First-principles data

amorphous HfO2 film surface with an areal OH density of 6.7/nm², reaction OH* + OctPO3H2 → C8H18O3P* + H2O (with further changes of bonds; OctPO3H2 = octylphosphonic acid), 2.39 nm² periodic slab model by optB88-vdW//r²SCAN+rVV10 (remark: not checked against measurements; one patch of a glass that a learned potential made; other bonds change too) => overall reaction energy, separated reactants to separated products -2.57 eV
amorphous Si2N2O substrate exposing 1.7 NH2, 3.4 OH and 3.4 NH sites per square nanometer, reaction O-H* + Hf(MeCp)2Me(OMe) → O-Hf(MeCp)2Me* + MeOH (Hf(MeCp)2Me(OMe) = methoxo(methyl)bis(methylcyclopentadienyl)hafnium), 1.18 nm² periodic slab model by r²SCAN+rVV10 (remark: this method missed its lab check on barriers; its edge-sharing tetrahedra may be unusually reactive; one patch of a glass that a learned potential made; the slab has a lower form) => activation barrier relative to the adsorbed state 0.62 eV, transition-state energy relative to the separated reactants -0.52 eV
Si0.5Ge0.5(100), with OH on each dimer's Si and H on its Ge, on alternate sides of the row, reaction O-H* + Ru(tmm)(CO)3 → O-Ru(CO)3(tmm·H)* (Ru(tmm)(CO)3 = tricarbonyl(trimethylenemethane)ruthenium) at a full inhibitor layer of (dimethylamino)trimethylsilane (bound by SiMe3(NMe2) + H* → SiC3H9* + C2H7N; 3.3 per nm²), less one molecule per cell,, 1.22 nm² cell, gas at 10 Pa by transition-state theory on optB88-vdW//r²SCAN+rVV10 (remark: not checked against measurements; one random arrangement of the alloy; the product can fall back, so it assumes a further step that takes 1 s; with estimated vibrations) => log10 of the site-normalized net reaction rate in s⁻¹ at 150 °C, with competing channels neglected -12.2, log10 of the site-normalized net reaction rate in s⁻¹ at 250 °C, with competing channels neglected -12.6, log10 of the site-normalized net reaction rate in s⁻¹ at 350 °C, with competing channels neglected -12.9
NH2/H-terminated Si(100)-(2×1) (one of each per dimer, all NH2 on the same side of the dimer row), reaction N-H* + Ru(tmm)(CO)3 → N-Ru(CO)3(tmm·H)* (Ru(tmm)(CO)3 = tricarbonyl(trimethylenemethane)ruthenium), 1.18 nm² periodic slab model by optB88-vdW//r²SCAN+rVV10 (remark: r2SCAN+rVV10 missed its lab check on barriers; the saddle may be that of another motion) => activation barrier relative to the adsorbed state 1.02 eV, transition-state energy relative to the separated reactants 0.39 eV
4H-SiC(0001), with one H on each top Si atom, reaction Si-H* + Hf(NEtMe)4 → Si-Hf(NEtMe)3* + HNEtMe (Hf(NEtMe)4 = tetrakis(ethylmethylamido)hafnium), 1.56 nm² cell, gas at 10 Pa by transition-state theory on rev-vdW-DF2//r²SCAN+rVV10 (remark: this method missed its lab check on sticking probabilities; a lower path may exist; on the hexagonally stacked one of this polytype's two terraces; the saddle may be that of another motion) => Arrhenius activation energy at 250 °C, relative to the adsorbed state 1.82 eV, decadic logarithm of the rate coefficient in s⁻¹ for reaction out of the adsorbed state at 250 °C -7.4, lg(k_rev/s⁻¹), T = 250 °C 1.7, log10 of the reactive sticking coefficient at 250 °C -21.3
amorphous InGaZnO4 film surface with an areal OH density of 6.9/nm², reaction O-H* + Ru(EtCp)2 → O-Ru(EtCp)* + EtCpH (Ru(EtCp)2 = bis(ethylcyclopentadienyl)ruthenium) at a full inhibitor layer of aniline (bound by aniline + OH* → C6H6N* + H2O; 4.3 per nm²), less one molecule per cell,, 1.16 nm² periodic slab model by HSE06-D3(BJ)//r²SCAN+rVV10 (remark: not checked against measurements; a spectator ligand has slipped on or left its metal; crowded by its periodic images; from a constrained structure, not a true saddle; one patch of a glass that a learned potential made; the slab has a lower form) => activation barrier relative to the adsorbed state 3.96 eV
native oxide of molybdenum, modeled as amorphous MoO3 with 4.1 OH per nm², reaction [C4H9O3P]H* + MoCl5 → [C4H9O3P]MoCl4* + HCl at a full inhibitor layer of butylphosphonic acid (bound by BuPO3H2 + OH* → PC4H10O3* + H2O; 3.4 per nm²), 1.46 nm² surface unit cell, gas-phase pressure of 10 Pa by transition-state theory on r²SCAN+rVV10 (remark: not checked against measurements; a chelated product may be lower; from a constrained structure, not a true saddle; one patch of a glass that a learned potential made; the products lie above the transition state; the separated products may be too high; with estimated vibrations) => log10 of the site-normalized net reaction rate in s⁻¹ at 250 °C, with competing channels neglected -1.0, log10 of the site-normalized net reaction rate in s⁻¹ at 400 °C, with competing channels neglected -0.4, log10 of the site-normalized net reaction rate in s⁻¹ at 550 °C, with competing channels neglected -0.1
hydroxylated rutile SnO2(110) (4.7 terminal and 4.7 bridging OH per nm²), tetrakis(dimethylamido)hafnium adsorbed, 1.29 nm² periodic slab model by transition-state theory on r²SCAN+rVV10 (remark: not checked against measurements; a lower, reacted state exists; an electron probably moves on adsorption; sensitive to the slab's thickness) => molecular desorption activation energy from the local Arrhenius slope at 250 °C 1.14 eV, base-10 logarithm of the Arrhenius A factor for non-dissociative desorption in s⁻¹ at 250 °C 20.8, log10 of the molecular desorption rate constant in s⁻¹ at 150 °C 7.3, log10 of the molecular desorption rate constant in s⁻¹ at 250 °C 9.9, log10 of the molecular desorption rate constant in s⁻¹ at 350 °C 11.6, log10 of the molecular desorption rate constant in s⁻¹ at 450 °C 12.8
amorphous Si3N4 with 4.3×10¹⁴ cm⁻² NH2 and 4.3×10¹⁴ cm⁻² NH, reaction N-H* + HfCl4 → N-HfCl3* + HCl at a full inhibitor layer of (3-aminopropyl)triethoxysilane (bound by APTES → SiC9H22NO3* + H*; 1.7 per nm²), less one molecule per cell,, 1.16 nm² surface unit cell, gas-phase pressure of 10 Pa by transition-state theory on rev-vdW-DF2//r²SCAN+rVV10 (remark: not checked against measurements; its edge-sharing tetrahedra may be unusually reactive; one patch of a glass that a learned potential made; the separated products may be too high; the slab has a lower form; with estimated vibrations) => Arrhenius activation energy for desorption of the gaseous product at 250 °C 0.60 eV, log10[k_des(product) (s⁻¹)] at 250 °C 10.0
wurtzite CoO(0001) with 5.7 bridging OH per nm² (a model of cobalt's native oxide), reaction [C4H9O3P]* + MoCl5 → Cl* + [C4H9O3P]MoCl4* at a full inhibitor layer of butylphosphonic acid (bound by BuPO3H2 → PC4H10O3* + H*; 2.8 per nm²), less one molecule per cell,, 1.40 nm² cell by optB88-vdW//r²SCAN+rVV10 (remark: not checked against measurements; a lower path may exist; from a constrained structure, not a true saddle; its electronic state is in doubt; the reference layer relaxed to a lower form; the top may be a constrained point on the way into the layer; this method nearly closes the oxide's gap) => transition-state energy relative to the separated reactants -0.85 eV
Co (0001), bare, reaction C2H5O* → C2H4O + H* at a full inhibitor layer of ethanol (bound by EtOH → C2H5O* + ½ H2; 5.4 per nm²), 1.47 nm² periodic slab model by transition-state theory on rev-vdW-DF2//r²SCAN+rVV10 (remark: r2SCAN+rVV10 missed its lab check on layers' densities and losses) => activation energy of the forward reaction from the local Arrhenius slope at 250 °C 0.82 eV, decadic logarithm of the rate constant for the forward step in s⁻¹ at 250 °C 5.2, lg(k_rev/s⁻¹), T = 250 °C 11.0
bare TiC(100), reaction Hf(NEtMe)4 → C12H31HfN4* + H* (by C-H scission; Hf(NEtMe)4 = tetrakis(ethylmethylamido)hafnium), 1.21 nm² cell by r²SCAN+rVV10 (remark: crowded by its periodic images) => C–H separation at the saddle point for the bond that breaks 1.43 Å, TS imaginary frequency (lower bound) 1321 cm-1
TiN(111) + 1 ML O (next-layer N sites) + 1/3 ML H (on O), reaction Ru(PhEt)(Et-chd) → Ru(PhEt)* + Et-chd (with further changes of bonds; Ru(PhEt)(Et-chd) = (1-ethyl-1,4-cyclohexadiene)(ethylbenzene)ruthenium), 0.93 nm² periodic slab model by RPBE//r²SCAN+rVV10 (remark: not checked against measurements; other bonds change too) => overall reaction energy, separated reactants to separated products 1.06 eV
α-cristobalite SiO2(101) with 4.9 single silanols per nm², reaction Ru(tmm)(CO)3 → Ru(tmm)(CO)2* + CO (Ru(tmm)(CO)3 = tricarbonyl(trimethylenemethane)ruthenium), 1.63 nm² cell by ωB97M-V//r²SCAN+rVV10 (remark: not checked against measurements) => ΔEr for forming the adsorbed products from the non-interacting reactants 0.64 eV, overall reaction energy, separated reactants to separated products 0.67 eV, ΔE_des (gaseous product) 0.04 eV
hydroxyl-covered wurtzite ZnO(0001) (bridging OH coverage 5.6 nm⁻²), HfCl4 adsorbed on a full inhibitor layer of aniline (bound by aniline + OH* → C6H6N* + H2O; 4.9 per nm²), 1.44 nm² periodic slab model by r²SCAN+rVV10 (remark: the polar slab has an unscreened field) => d(Cl_mol···H_inh), shortest 2.89 Å, height of the precursor Hf atom above the topmost heavy atom of the undisturbed layer 2.6 Å, net Bader charge on the adsorbed molecule -0.01 e
bare Ru(0001), reaction Ru(tmm)(CO)3 → Ru(tmm)(CO)2* + CO* (Ru(tmm)(CO)3 = tricarbonyl(trimethylenemethane)ruthenium) at a full inhibitor layer of 1,2-ethanedithiol (bound by ethanedithiol → C2H5S2* + ½ H2; 3.2 per nm²), less one molecule per cell,, 1.57 nm² cell by optB88-vdW//r²SCAN+rVV10 (remark: not checked against measurements; other bonds change too) => ΔEr for forming the adsorbed products from the non-interacting reactants -2.03 eV
hydroxylated m-ZrO2(-111), bridging OH coverage 4.5 nm⁻², reaction O-H* + Mo(cht)(CO)3 → O-Mo(CO)3(cht·H)* (Mo(cht)(CO)3 = tricarbonyl(cycloheptatriene)molybdenum), 1.33 nm² periodic slab model by optB88-vdW//r²SCAN+rVV10 (remark: r2SCAN+rVV10 missed its lab check on barriers) => transition-state energy relative to the separated reactants -0.49 eV, greatest barrier out of a local minimum on the reaction path 0.70 eV
amorphous TiO2 with 4.1 OH per nm², reaction Ru(acac)2(CO)2 → Ru(acac)(CO)2* + acac* (Ru(acac)2(CO)2 = bis(acetylacetonato)dicarbonylruthenium), 1.46 nm² cell by r²SCAN+rVV10 (remark: this method missed its lab check on barriers; a lower, reacted state exists; one patch of a glass that a learned potential made; the saddle may be that of another motion) => activation barrier relative to the adsorbed state 0.62 eV
W (110), bare, reaction C6H9* + H2 → BuCCH + H* at a full inhibitor layer of 1-hexyne (bound by BuCCH → C6H9* + ½ H2; 5.4 per nm²), 1.48 nm² periodic slab model by RPBE//r²SCAN+rVV10 (remark: r2SCAN+rVV10 missed its lab check on layers' densities and losses; a barrierless path may exist; a higher saddle may lie on the way; a lower path may exist; the saddle may be that of another motion) => activation barrier relative to the adsorbed state 0.57 eV, transition-state energy relative to the separated reactants 0.88 eV, greatest barrier out of a local minimum on the reaction path 1.19 eV
bare Cu(111), reaction [C2H3O2]* + Hf(OiPr)4 → OiPr* + [C2H3O2]Hf(OiPr)3* (Hf(OiPr)4 = tetraisopropoxohafnium) at a full inhibitor layer of acetic acid (bound by AcOH → C2H3O2* + ½ H2; 6.7 per nm²), 1.48 nm² cell by rev-vdW-DF2//r²SCAN+rVV10 (remark: not checked against measurements; a lower path may exist) => transition-state energy relative to the separated reactants 2.35 eV, activation barrier relative to the adsorbed state 3.02 eV
hydroxylated hexagonal La2O3(0001) (10.0 OH/nm²), reaction O-H* + HfCp(NMe2)3 → O-Hf(NMe2)3* + CpH (HfCp(NMe2)3 = (cyclopentadienyl)tris(dimethylamido)hafnium), 1.20 nm² surface unit cell, gas-phase pressure of 10 Pa by transition-state theory on optB88-vdW//r²SCAN+rVV10 (remark: r2SCAN+rVV10 missed its lab check on sticking probabilities; a lower path may exist; includes a rearrangement of the surface; other bonds change too; the slab has a lower form; the surface has many forms, and lower ones may exist; with estimated vibrations) => decadic logarithm of the rate coefficient in s⁻¹ for reaction out of the adsorbed state at 250 °C 7.2
bare Mo(110) versus β-Si3N4(0001) with 6.0 Si-H and 6.0 NH per nm², initial uptake of MoF6 with no inhibitor, precursor partial pressure 10 Pa by transition-state theory on optB88-vdW//r²SCAN+rVV10 (no better than guessing on published processes) (remark: r2SCAN+rVV10 missed its lab check on sticking probabilities; first steps on ideal surfaces, not a film's selectivity; the limits are for a further step that takes 1 s or no time; this approach missed its lab check on selectivity; uptake on H-terminated Si3N4 is rough; uptake on Mo(110) may be too high) => lower limit of log10 of the uptake rate on Mo(110) over that on H-terminated Si3N4 at 250 °C 0.0, lower limit of log10 of the uptake rate on Mo(110) over that on H-terminated Si3N4 at 400 °C 7.4, lower limit of log10 of the uptake rate on Mo(110) over that on H-terminated Si3N4 at 550 °C 6.7, upper limit of log10 of the uptake rate on Mo(110) over that on H-terminated Si3N4 at 250 °C 19.4, upper limit of log10 of the uptake rate on Mo(110) over that on H-terminated Si3N4 at 400 °C 18.8, upper limit of log10 of the uptake rate on Mo(110) over that on H-terminated Si3N4 at 550 °C 18.5
Cu2O(100) model of the Cu native oxide, with 5.6 bridging OH sites per nm², reaction C2H5O* + H2O → EtOH + OH* at a full inhibitor layer of ethanol (bound by EtOH + OH* → C2H5O* + H2O; 5.6 per nm²), 1.43 nm² surface unit cell, gas-phase pressure of 10 Pa by transition-state theory on optB88-vdW//r²SCAN+rVV10 (remark: r2SCAN+rVV10 missed its lab check on layers' densities and losses) => log10 of the site-normalized net reaction rate in s⁻¹ at 150 °C, with competing channels neglected -7.7, log10 of the site-normalized net reaction rate in s⁻¹ at 250 °C, with competing channels neglected -6.1, log10 of the site-normalized net reaction rate in s⁻¹ at 350 °C, with competing channels neglected -4.9, log10 of the site-normalized net reaction rate in s⁻¹ at 450 °C, with competing channels neglected -4.1
bare Mo(110), reaction MoF6 → MoF6* (between the inhibitors) at a full inhibitor layer of 3-hexyne (bound by hexyne → C6H9* + ½ H2; 3.3 per nm²), 1.54 nm² cell by r²SCAN+rVV10 (remark: not checked against measurements) => ΔEr for forming the adsorbed products from the non-interacting reactants -1.89 eV
Ru(0001) surface covered by disordered RuO2 with 3.8 OH/nm² (Ru native-oxide model), reaction C5H7O2* + H2O → Hacac + OH* at a full inhibitor layer of acetylacetone (enol) (bound by Hacac + OH* → C5H7O2* + H2O; 2.5 per nm²), 1.57 nm² surface unit cell, gas-phase pressure of 10 Pa by transition-state theory on r²SCAN+rVV10 (remark: this method missed its lab check on layers' densities and losses; a higher saddle may lie on the way; an unconfirmed saddle; one patch of a glass that a learned potential made; the saddle covers only an earlier part of the step) => Arrhenius activation energy at 250 °C, relative to the adsorbed state 1.08 eV, log10(ν / s⁻¹) of the reaction out of the adsorbed state at 250 °C 13.6, decadic logarithm of the rate coefficient in s⁻¹ for reaction out of the adsorbed state at 250 °C 3.2, log10 of the reactive sticking coefficient at 250 °C -3.5
clean NiSi(010) facet (space group No. 62 in the Pnma setting, shortest lattice vector b), tricarbonyl(trimethylenemethane)ruthenium adsorbed on a full inhibitor layer of butanethiol (bound by BuSH → C4H9S* + H*; 4.4 per nm²), less one molecule per cell,, 1.13 nm² periodic slab model by optB88-vdW//r²SCAN+rVV10 (remark: not checked against measurements; a better pose may have been missed; includes a rearrangement of the surface; the reference layer relaxed to a lower form; the slab has a lower form) => ΔE_ads for the molecularly adsorbed state (negative = stable) -0.37 eV
amorphous Al2O3 film surface with an areal OH density of 7.2/nm², reaction O-H* + WOCl4 → O-WOCl3* + HCl at a full inhibitor layer of (dimethylamino)trimethylsilane (bound by SiMe3(NMe2) + H* → SiC3H9* + C2H7N; 2.7 per nm²), less one molecule per cell,, 1.11 nm² periodic slab model by optB88-vdW//r²SCAN+rVV10 (remark: not checked against measurements; one patch of a glass that a learned potential made; the slab has a lower form) => transition-state energy relative to the separated reactants -0.90 eV, activation barrier relative to the adsorbed state 0.55 eV, increase in TS energy caused by the inhibitor, relative to the uninhibited surface, each at its best site 0.40 eV, ΔEr for forming the adsorbed products from the non-interacting reactants -1.61 eV, overall reaction energy, separated reactants to separated products -1.34 eV
AlN(0001), with NH2 on three in four of the top Al atoms and NH3 on the rest, carrying the product of N-H* + Mo(NMe2)4 → N-Mo(NMe2)3* + HNMe2, H2 adsorbed, 1.00 nm² surface unit cell, gas-phase pressure of 10 Pa by transition-state theory on r²SCAN+rVV10 (remark: not checked against measurements; the polar slab has an unscreened field; the precursor's own reaction is doubtful; the reference surface relaxed to a lower form) => log10(equilibrium coverage) of the molecularly adsorbed species at 250 °C, as a fraction of sites and with reactions neglected -7.2
pristine (110) surface of NiAl, reaction Hf(MeCp)2Me(OMe) → C14H19HfO* + H* (by C-H scission; Hf(MeCp)2Me(OMe) = methoxo(methyl)bis(methylcyclopentadienyl)hafnium), 0.92 nm² surface unit cell, gas-phase pressure of 10 Pa by transition-state theory on rev-vdW-DF2//r²SCAN+rVV10 (remark: this method missed its lab check on sticking probabilities; assumes that the H is carried off) => log10 of the site-normalized net reaction rate in s⁻¹ at 150 °C, with competing channels neglected -2.5, log10 of the site-normalized net reaction rate in s⁻¹ at 250 °C, with competing channels neglected -2.7, log10 of the site-normalized net reaction rate in s⁻¹ at 350 °C, with competing channels neglected -2.8, log10 of the site-normalized net reaction rate in s⁻¹ at 450 °C, with competing channels neglected -2.8